DFT results

Sn substituting for Pb in PbO2 (space group Pnma) (1 in 8) was studied in HSE12s, where its average DOS within approximately ±0.4 eV of the Fermi level equals 0.009 states/eV per atom.
Within DFT-r2SCAN, CrTa3W4 (space group P4/mmm) is found to have a cell volume per atom of 16.0 Å³/atom.